Simulation summary

amorphous InGaZnO4 generated with a cooling rate of 270 K/ps, O atom (of a hydroxyl; neighbours Zn at 1.95 Å (which has 4 O), Zn at 2.11 Å (5 O), In at 2.35 Å (5 O); H at 0.972 Å; 0.97 Å from the defect) at interstitial H (charge -1; as a hydroxyl; nearest metals Zn at 2.4 Å, Zn at 2.5 Å, In at 2.7 Å, In at 2.8 Å and Ga at 3.2 Å) by r2SCAN meta-GGA (remark: such values missed their lab check; a learned potential made the glass; metals trap two of the electrons, and in HSE06 such forms are almost never as stable as charge +1) -> ¹⁷O quadrupole coupling C_Q (eQV_zz/h) -5.83 MHz, asymmetry parameter η of the electric field gradient tensor 0.30